[harmonic transition-state theory on rev-vdW-DF2] CH3CCHC(CH3)O(a) → CH3CCHCCH3(a) + O(a) on the Al-terminated (10-11) face of Ni2Al3 (remark: this method missed its lab check on barriers): log10 of the forward rate constant in s⁻¹ (200 °C) = 9.6, log10 of the forward rate constant in s⁻¹ (300 °C) = 10.2, log10 of the forward rate constant in s⁻¹ (400 °C) = 10.7, log10 of the backward rate constant in s⁻¹ (300 °C, per site at unit coverages) = -3.8
[r2SCAN on HSE06 geometries] monoclinic hafnium dioxide, Nb_Hf-Sc_Hf, charge +1, spin 1/2, about C1 symmetry, nucleus: Hf with 7 O at 2.03 to 2.23 Å, 2.15 Å from the atom with the most spin (remark: the isotropic part lacks core polarization): isotropic ¹⁷⁷Hf hyperfine coupling a = -17.3 MHz, axial ¹⁷⁷Hf hyperfine coupling b (A∥ = a + 2b) = -0.58 MHz
[PBEsol on HSE06 geometries] monoclinic zirconium oxide, Ta_Zr-H_i, charge +1, spin 1/2, about C1 symmetry, nucleus: Zr with 7 O at 2.05 to 2.28 Å, 3.43 Å from the atom with the most spin (remark: this charge is never the stable one): net spin on the atom (in its Voronoi cell) = 0.009 electrons
[HISS] magnesium on the gallium site near the interface of Si3N4 on polar-face Al0.25Ga0.75N, 3.1 Å into the Al0.25Ga0.75N from interface 1, the metal face, (0001), of Al0.25Ga0.75N against Si3N4 (remark: one site in one model; shallow levels aren't counted): stable charge across the gap of Al0.25Ga0.75N = -1 e
[LAK on r2SCAN geometries] amorphous In-Ga-O with In:Ga = 1:5, Ga atom (bonded to 5 O; to 4 O without the defect; 3.47 Å from the defect) at interstitial H (charge -1; as a hydroxyl; nearest metals Ga at 2.3 Å, Ga at 2.5 Å, Ga at 2.6 Å, Ga at 2.7 Å and Ga at 2.9 Å) (remark: such values missed their lab check; a learned potential made the glass; metals trap two of the electrons, and in HSE06 such forms are almost never as stable as charge +1; includes a lasting rearrangement of the glass): quadrupole coupling C_Q of ⁷¹Ga = -3.7 MHz
[HSE06+D3(BJ)] interstitial O near the interface of amorphous HfO2 on monolayer MoS2, 0.4 Å into the monolayer MoS2 from interface 1, bonded to 3 Hf at charge +1, bonded to 3 Hf at charge -2, Fermi level at the VBM of monolayer MoS2, against O2 molecules (remark: one site in one model; its depth differs with its charge; not checked against measurements): formation energy (charge -1) = 2.22 eV, formation energy (charge -2) = 2.89 eV
[r2SCAN ΔSCF on HSE06 geometries] GeO2 on (110)-oriented Ge, O atom (bonded to 2 Ge at 1.74 to 1.77 Å with an angle of 132°; 3.3 Å from the defect's centre; 0.6 Å into the amorphous GeO2 from the interface) at a Ge dangling bond (backed by three Ge) (charge 0; spin moment 1 μB; 0.9 Å into the Ge from the interface) in a stack (remark: atoms' shifts narrowly missed their lab check; one small model of the interface; the mean of any spin-split line): core-level O 1s binding-energy shift (relative to the mean line inside the amorphous GeO2 without the defect) = -1.07 eV
[HSE06//r2SCAN+rVV10] pristine m-WO3(001) after substitution of S for 0.9 O/nm², reaction O(surface) + 1/2 S2(g) → S(surface) + 1/2 O2(g), 1.08 nm² cell (remark: not checked against measurements): mean reaction energy (from zero up to this coverage) = 1.80 eV
[HISS] cubic Y2O3 [Ia-3], Co on Y's site, on the Y site with 6 O neighbours at a mean 2.28 Å, net spin 3 μB at charge -1 and 2 μB at charge -2, in a metastable form at charge -1 (remark: one vibration describes it poorly; such barriers missed their lab check, and real ones can be far lower): classical capture barrier from the configuration-coordinate curves (electron capture at charge -1) = 0.18 eV, Marcus capture barrier (electron capture at charge -1) = 0.12 eV
[r2SCAN-D4/SMD//B3LYP-D4] the aqueous cleavage of the Sn-O bond of Sn(OH)3-OSn(OH)3 (a cluster model of SnO2) by H2PO4⁻, 3 further explicit waters, etchant at 1 mol/L, a path on which the metal first binds the new group (remark: this method missed its lab check; rough, as its top isn't a saddle; the metal has fewer neighbors than in many solids, so may react far more easily than its film; the metal may hold too few waters; ωB97M-V's barriers on metals are below measured ones; forms with a further bridge, which can be much lower, were left out): log10 of the Eyring rate per bond in s⁻¹ (25 °C, 1 mol/L of etchant) = 5.5
[HSE] zinc blende indium monophosphide [F-43m], point defect Ag_In, in its lowest form at each charge: isotropic principal value of the elastic dipole (positive if it expands the crystal) (charge -2, Fermi level at the valence band top) = -1.4 eV
[rev-vdW-DF2] atomic O adsorbed on Mo(321) precovered with 6.3 I per nm², 1.11 nm² cell: shortest bond from adsorbate O to surface Mo = 1.99 Å
[optB86b-vdW on r2SCAN geometries] Ti2AlN [P63/mmc], tantalum diffusing by the vacancy mechanism, on Al's site, paired with a vacancy of Al (remark: the same calculation in r2SCAN missed its lab check): activation energy of diffusion at a fixed vacancy concentration = 0.86 eV
[HSE] diamond cubic elemental silicon, As_Si-S_Si, in its lowest form at each charge: change in formation energy at a hydrostatic volume change of -1.5% (charge 0) = 17 meV, change in formation energy at a hydrostatic volume change of +1.5% (charge 0) = -22 meV, change in formation energy at -2% biaxial strain in the (001) plane in the most favourable orientation (charge 0) = -57 meV, change in formation energy at -1% strain under uniaxial stress along [110] in the most favourable orientation (charge 0) = -50 meV, change in formation energy at +1% strain under uniaxial stress along [110] in the most favourable orientation (charge 0) = -56 meV
[HISS] interstitial O near the interface of Al2O3 on GaN(0001), 0.2 Å into the amorphous Al2O3 from interface 2, the N face, (000-1), of GaN against Al2O3, bonded to 3 Al at charge 0, bonded to 4 Al at charge -2 (remark: one site in one model; shallow levels aren't counted; the defect moves or rebonds away from this site; its depth differs with its charge): stable charge with the Fermi level at the VBM of GaN = 0.00 e, stable charge with the Fermi level at the CBM of GaN = -2 e
[HSE] V_O–NH complex near the HfO2/Si(001) interface, 0.3 Å into the amorphous HfO2 from interface 1, the upper (001) face of Si against HfO2 (remark: one site in one model; one charge is only metastable; the passivant doesn't stay bonded at the defect; this method missed its lab check): transition level above valence band of Si (0/-2) = 1.55 eV
[r²SCAN] monolayer GeTe in the SnS structure, in a form with the cell's two metals shifted opposite ways, on the polar form's lattice (remark: not checked against measurements; the gap closes, so it's sensitive to the k-mesh): energy relative to the polar form = 149.83 meV per 4-atom cell
[HSE] low quartz (silicon(IV) oxide), Zr_Si-H_i, net spin 1 μB at charge 0 and 0 μB at charge -1, in a metastable form at charge -1 (remark: one charge is never the lowest (negative U); such values missed their lab check): relaxation energy (charge 0, from the geometry of charge -1) = 3.00 eV, relaxation energy (charge -1, from the geometry of charge 0) = 2.80 eV
[ωB97X-D3(BJ)] the reactant complex of the gas-phase abstraction Hf(CH3O)4 + OH → Hf(CH3O)3(HCHO) + H2O, doublet: C-H distance (bond that the reaction breaks) = 1.11 Å, C-H Mayer bond order (bond that the reaction breaks) = 0.90, O-H distance (bond that the reaction forms) = 2.41 Å, O-H Mayer bond order (bond that the reaction forms) = 0.00
[r²SCAN] C atom replacing Si at the coincident-lattice interface between tetragonal MoSi2(110) and the (0001) face of Ru, one solute atom per 1.24 nm², matched at 7:19 surface cells, rotated by 4.2°, Ru strained by 1.6% and 1.3% (remark: not checked against measurements; an idealized interface, with no sites tried inside the Ru; the conductor would break within itself first): free-surface segregation energy from a substitutional site in bulk MoSi2 (negative if bound) (solute on the Ru fracture surface) = -2.85 eV
[RPBE//rev-vdW-DF2] the reaction H2* → 2 H* on Ir(111) precovered with 2.5 Me-amd per nm², 1.61 nm² cell, Me-amd: N,N'-dimethylacetamidinate (remark: the saddle is mainly another motion than the bond's breaking): activation barrier from the adsorbed reactant = 0.15 eV, reverse activation barrier from the separately adsorbed products = 0.77 eV, energy of the transition state relative to the gas-phase reactant = 0.20 eV
[r2SCAN with half a core hole] amorphous Ga-Zn-O with Ga:Zn = 1:1, O atom (of those within 4 Å) whose 1s level changes most at an O vacancy (charge +2) (remark: such values missed their lab check; a learned potential made the glass; most sites include a lasting rearrangement of the glass): onset of the O K-edge absorption (where the cross-section reaches 0.25 Mb, with 1 eV broadening, calibrated to ZnO's measured peak, mean over 36 sites) = 532.46 eV, onset of the O K-edge absorption (where the cross-section reaches 0.25 Mb, with 1 eV broadening, calibrated to ZnO's measured peak, lowest of 36 sites) = 531.59 eV, onset of the O K-edge absorption (where the cross-section reaches 0.25 Mb, with 1 eV broadening, calibrated to ZnO's measured peak, highest of 36 sites) = 533.30 eV, scatter (1σ) of the onset of the O K-edge absorption (over 36 sites) = 0.47 eV, onset of the O K-edge absorption (where the cross-section reaches 0.25 Mb, with 1 eV broadening, calibrated to ZnO's measured peak, mean over the 12 sites where it's bonded to 2 Ga and 1 Zn) = 532.42 eV, onset of the O K-edge absorption (where the cross-section reaches 0.25 Mb, with 1 eV broadening, calibrated to ZnO's measured peak, mean over the 3 sites where it's bonded to 2 Ga and 2 Zn) = 532.60 eV
[r2SCAN ΔSCF on HSE06 geometries] amorphous SiO2 capped with amorphous Hf0.5Zr0.5O2, Si atom (bonded to 4 O at 1.58 to 1.65 Å; 3.3 Å from the defect's centre; 0.7 Å into the amorphous SiO2 from the interface) at interstitial H (charge -1; 0.5 Å into the amorphous SiO2 from the interface) in a stack (remark: atoms' shifts narrowly missed their lab check; one small model of the interface; includes a wider rearrangement of the stack; the frozen core made Si's shifts 12% too large in test molecules): core-level Si 2p binding-energy shift (relative to the same atom without the defect) = 0.38 eV
[HSE06 (relaxed in HSE06)] F on O's site in amorphous In-Ga-Zn oxide (In:Ga:Zn = 1:3:6), at an O site originally bonded to Ga at 1.83 Å, Zn at 1.94 Å, Zn at 1.94 Å, Zn at 2.40 Å, Fermi level at the conduction band minimum, against ½F2 and ½O2 (remark: a learned potential made the glass; not checked against measurements; one site in one model): formation energy (charge +1) = -0.52 eV